Computed values

1. GaGeSe (R-3m, rhombohedral): r2SCAN+D3(BJ) theoretical E$_{gap}$ 0.21 eV
2. Rb$_2$InBr$_5$ (P4/mmm, tetragonal): SOGGA11 effective mass of electrons 0.49 m0
3. TiSe (titanium(II) selenide) (P6$_3$/mmc, hexagonal): MACE-MPA-0 (machine-learned potential) (remark: without LO-TO splitting) highest optical phonon frequency at Γ 240 cm^-1
4. Mg$_2$HgGe (Fm-3m, cubic): DFT (LDA) volume 19.0 Å³/atom
5. LiZrIrPb (F-43m): DFT-PBEsol (remark: doubtful: two programs disagree under PBEsol) effective mass of electrons 2.79 m0
6. CaZn4 (I4/mmm): PET-MAD-S 1.6 (machine-learned potential) (remark: doubtful: it relaxed to a cell whose proportions differ from the given one's by over 8%) lowest optical phonon frequency at Γ (imaginary shown as negative) 69.79 cm^-1
7. YRh (P6$_3$/mmc, hexagonal): DFT-HSE06 average DOS within approximately ±0.2 eV of the Fermi level 0.392 states/eV per atom, mean Fermi speed 4.455 10⁵ m/s
8. Li$_5$Ni (P-62m, hexagonal): HISS+SOC volume 15.9 Å³/atom